Computed values

Compound & System & Method & Remark & Result \\
\hline
amorphous multicomponent oxide with In, Ga and Zn cations in a mole ratio of 2:1:3 & O atom (bonded to 2 In and 2 Zn at 1.88 to 2.35 Å), no defects, quench #4 & HSE06 on r2SCAN geometries & such values missed their lab check; a learned potential made the glass & quadrupole coupling C_Q of ¹⁷O 2.46 MHz \\
amorphous multicomponent oxide with In, Ga and Zn cations in a mole ratio of 2:3:1 & Ga atom (neighbours O at 1.85, 1.88, 1.89 and 1.91 Å; nearest metal Zn at 2.93 Å; 2.15 Å from the defect) at an O vacancy (charge +2; the missing O was bonded to 1 In and 2 Ga; nearest metals Ga at 1.9 Å, In at 2.0 Å, Ga at 2.2 Å, In at 2.9 Å and Ga at 3.6 Å) & HSE06 on r2SCAN geometries & such values missed their lab check; a learned potential made the glass; includes a lasting rearrangement of the glass & quadrupole coupling C_Q of ⁷¹Ga 30.7 MHz; field-gradient asymmetry η 0.40 \\